Computed values

crystal	symmetry	functional	ε(0)
Ba1 Li2 Mg1 O8 P2	P-3	DFT-r2SCAN	8
B4 Bi2 Ca1 O10	P-1	DFT-r2SCAN	15